rutile titanium dioxide, complex of Al substituting for Ti and an O monovacancy, charge +2, spin 1/2, about C1 symmetry, nucleus: Ti with 6 O at 1.86 to 2.08 Å, 4.31 Å from the atom with the most spin
functional: DFT-HSE06
isotropic ⁴⁷Ti hyperfine coupling a: -1.27 MHz
axial ⁴⁷Ti hyperfine coupling b (A∥ = a + 2b): -0.23 MHz
quadrupole coupling eQVzz/h of ⁴⁷Ti: -15.1 MHz
field-gradient asymmetry η: 0.40
net spin on the atom (in its Voronoi cell): 0.002 electrons
net p spin on the atom (in its PAW sphere): 0.001 electrons